DFT results

- In₂Al₃GaAs₄P₂ in Cm, at a pressure of 1 GPa: LDA calculated lowest direct bandgap 0.631 eV
- Be₄SO₃ in Amm2, +2% biaxial strain parallel to (001): optB86b-vdW E_strain 6.658 meV per atom, average in-plane stress (σ_xx + σ_yy)/2 (tensile > 0) 6.027 GPa
- K₂SnHfTe₂Se₂ in P2/m: SevenNet-l3i5 (machine-learned potential) speed of sound (shear waves, polycrystal) 1.656 km/s, Debye temperature from elastic constants 172.8 K
- Rb₂CdF₂Cl₂ in I4/mmm: LDA calculated lowest direct bandgap 3.700 eV
- BaSrBiInS₅ in Cmc2₁: DD-r2SCANH+SOC calculated electronic band gap 2.5 eV
- CoAl₅ in Pmmm: PET-OMat-S (machine-learned potential) E_f -0.1 eV/atom
- RbAgSe in P6₃/mmc, at the lattice parameters of KAgSe: r2SCAN0 calculated lowest direct bandgap 2.164 eV
- NiAl₇ in Fm3̄m, at the lattice parameters of TiAl₇: PBEsol net spin moment 0.0 Bohr magnetons per atom
- HfTiNb₂Se₈ in C2/m: rVV10 E_f -1.0 eV/atom
- B₄PAs₂Sb in R3m, -0.5% biaxial strain parallel to (112̄0): r2SCANh calculated electronic band gap 1.1 eV
- Hf₂ZrS₆ in Cm, -1% uniaxial strain parallel to [100]: PBEsol mean atomic volume 22 Å³ per atom
- MnFe₃ in P6₃/mmc: SevenNet-l3i5 (machine-learned potential) mean atomic volume 11 Å³ per atom
- TaIr₂In in I4/mmm: PBEsol electronic DOS in a window of about ±0.2 eV centered on the Fermi energy 0.332 states/eV per atom, mean Fermi velocity ⟨v_F⟩ 3.476 10⁵ m/s, G_VRH 101.4 GPa, polycrystalline Young's modulus (Hill) 269.0 GPa, elastic tensor component C11 338.3 GPa, elastic tensor component C12 221.0 GPa
- AgBS₂ in C2/m: r2SCAN D_calc 4.213 g/cm3, average nearest-neighbor distance ⟨d_NN⟩ 2.015 Å, unit-cell parameter a 10.37 Å, unit-cell parameter b 7.481 Å, cell length c 3.858 Å, interaxial angle β in the conventional cell 105.6 °
- Heusler ScPd2Sn in Fm-3m, +2% uniaxial strain along [001]: r2SCAN electronic DOS in a window of about ±0.2 eV centered on the Fermi energy 0.453 states/eV per atom, mean Fermi velocity ⟨v_F⟩ 5.212 10⁵ m/s, direction-averaged Drude plasma frequency 4.487 eV, bare in-plane plasma frequency ω_p,ab 4.399 eV, unscreened plasma frequency along c 4.656 eV, ρ × λ (directional average) 14.13 10⁻¹⁶ Ω m²
- TaRuCoZn in F4̄3m: HISS G_VRH 143.8 GPa, polycrystalline Young's modulus (Hill) 362.8 GPa, elastic tensor component C11 407.2 GPa, elastic tensor component C12 176.9 GPa, elastic tensor component C44 166.8 GPa, ν_VRH 0.262